Si2CGe (space group Cm)
functional: PBEsol
unit-cell edge length c: 5.996 Å
mass density: 3.917 g/cm3
mean nearest-neighbour (NN) spacing: 2.048 Å
∠(a, c) of the conventional cell: 108.7 °
shortest C–X distance (X in the first shell): 1.888 Å
distance from C to its farthest first-shell neighbor: 2.095 Å

Ba3ZrTi2Se9 (space group P4mm), -1.2% biaxial strain in the (100) plane
functional: PBEsol
unit-cell edge length c: 15.04 Å
mass density: 5.636 g/cm3
mean nearest-neighbour (NN) spacing: 2.684 Å
shortest Zr–X distance (X in the first shell): 2.531 Å
distance from Zr to its farthest first-shell neighbor: 2.691 Å
ε⊥ (normal to the (100) plane): 1.154 %